Calculated properties

At the HSE06 level, Na2Cu2PoO6 in C2/m shows a sizes of the largest moments within atomic spheres (Cu) of 0.73 μB and a sizes of the largest moments within atomic spheres (O) of 0.11 μB. According to r2SCAN shifted to the HSE06 gap, FeGa$_{2}$Se$_{3}$S in P1, no. 1 has a refractive index at 589 nm (at 53° from b) of 2.45, a refractive index at 589 nm (at 29° from c) of 2.49 and a refractive index at 589 nm (at 48° from b) of 2.49. At the r2SCAN+rVV10 level, LiMn$_{3}$S$_{4}$F$_{2}$ in P$\bar{3}$m1, no. 164 shows an absorption of a small sphere in water (400 to 700 nm) of 14 μm²/μm³ and an absorption of a small sphere in water (700 to 1350 nm) of 6.2 μm²/μm³. At the r2SCAN shifted to the HSE06 gap level, SrAl2S4 in Cccm shows a refractive index at 589 nm (along a) of 2.18, a refractive index at 589 nm (along b) of 2.11 and a refractive index at 589 nm (along c) of 2.11. According to r2SCAN+U, Ba$_{3}$Sc$_{2}$NpO$_{9}$ in P$\bar{3}$m1, no. 164 has a sizes of spin moments (with spin-orbit coupling, Np) of 0.96 μB and a net spin moment (with spin-orbit coupling) of 0.95 μB per formula unit. At the r2SCAN level, Rh$_{3}$IrPt$_{2}$ in P4/mmm, no. 123 shows an electrons per atom (filled shells, Rh 4d) of 8.2, a band centre from the Fermi level (filled shells, Rh 4d) of -3.03 eV, an electrons per atom (filled shells, Ir 5d) of 7.7, a band centre from the Fermi level (filled shells, Ir 5d) of -3.94 eV, an electrons per atom (filled shells, Pt 5d) of 8.9 and a band centre from the Fermi level (filled shells, Pt 5d) of -3.77 eV. According to r2SCAN+rVV10, Ag(C$_{8}$H$_{6}$ON$_{4}$S)(PF$_{6}$) in Cm, no. 8 has an electrons per atom (filled shells, S 3p) of 2.7, a band centre from the valence band top (filled shells, S 3p) of -6.04 eV, an electrons per atom (filled shells, F 2p) of 5.6 and a band centre from the valence band top (filled shells, F 2p) of -5.76 eV. At the r2SCAN level, RhSnAs in P2$_{1}$/c, no. 14 shows a volume of 20.0 Å³/atom. According to r2SCAN, ScMgRh$_{2}$Ga$_{2}$ in P$\bar{3}$m1, no. 164 has an interband ε2 (0.5 eV) of 41, an interband ε2 (0.75 eV) of 26, an interband ε2 (1 eV) of 26, an interband ε2 (1.25 eV) of 37, an interband ε2 (1.5 eV) of 29 and an interband ε2 (2 eV) of 19. At the r2SCAN level, HfAuZn in P$\bar{6}$m2, no. 187 shows an electrons per atom (filled shells, Hf 5d) of 3.4, a band centre from the Fermi level (filled shells, Hf 5d) of -2.45 eV, an electrons per atom (filled shells, Au 5d) of 9.6, a band centre from the Fermi level (filled shells, Au 5d) of -5.39 eV, an electrons per atom (filled shells, Zn 3d) of 9.9 and a band centre from the Fermi level (filled shells, Zn 3d) of -7.59 eV. According to r2SCAN, La3RuPd2 in Cmmm has a mean Bader basin volume (La) of 21.7 Å³, a mean Bader basin volume (Ru) of 25.8 Å³ and a mean Bader basin volume (Pd) of 26.1 Å³. According to r2SCAN+U, BiMnO(PO$_{4}$) in P2$_{1}$/c, no. 14 has an electrons per atom (filled shells, P 3p) of 1.0, a band centre from the valence band top (filled shells, P 3p) of -6.37 eV, an electrons per atom (filled shells, O 2p) of 5.1 and a band centre from the valence band top (filled shells, O 2p) of -3.97 eV. According to r2SCAN, CaMoB$_{3}$ in P2$_{1}$/m, no. 11 has a shear modulus of 137 GPa, a Young's modulus of 327 GPa, a Poisson ratio of 0.19, a density of 4.86 g/cm³, a hydrostatic bulk modulus of 174 GPa and a universal anisotropy index of 0.40. At the HSE06 level, WMoTeSeS$_{2}$ in P3m1, no. 156 shows a calculated band gap with spin-orbit coupling of 0.00 eV. At the r2SCAN level, dinickel silicide in Cmcm, no. 63 (remark: metallic, and in good metals electrons carry most of the heat) shows a bulk over shear modulus of 4.36, a longitudinal sound speed of 6.18 km/s, a transverse sound speed of 2.59 km/s, a mean sound speed of 2.93 km/s, a Debye temperature of 397 K and a minimum lattice thermal conductivity of 1.3 W/(m K). At the r2SCAN+U+rVV10 level, KTl2CrBr6 in R-3 shows an energy of formation of -1.15 eV/atom.